ordered Cs<sub>0.5</sub>Rb<sub>0.5</sub>Te in Pmc2<sub>1</sub>, No. 26, +2% biaxial strain in the (001) plane, other dimensions held / HSE06 / calculated minimum vertical band gap: 1.892 eV
Ga1 K1 S1 Se1 in R3m, No. 160 / HSE06+D3(BJ) / calculated minimum vertical band gap: 2.365 eV
Pb2Cd2S3Te in Pm, +4.5% uniaxial strain along [010], other dimensions held / HISS / calculated minimum vertical band gap: 2.397 eV / strain energy: 10.74 meV per atom / uniaxial stress (tension positive): 2.452 GPa
Al3 Cu1 P2 Se2 in P-4m2, No. 115 / LAK / calculated minimum vertical band gap: 1.451 eV
Y2ScInN4 in I4/mmm, at 9 GPa / DD-RSH-CAM / calculated minimum vertical band gap: 1.825 eV
Al1 Ga4 In1 N6 in P3m1, No. 156 / PBEsol+D3(BJ)+SOC / calculated minimum vertical band gap: 1.006 eV
Au1 O2 Sr1 in C2/m, No. 12 / HSE06 / calculated minimum vertical band gap: 2.875 eV
ordered ZnS<sub>0.5</sub>Se<sub>0.5</sub> in P3m1, No. 156, +1.5% uniaxial strain along [0001] / PBE0 / calculated minimum vertical band gap: 3.229 eV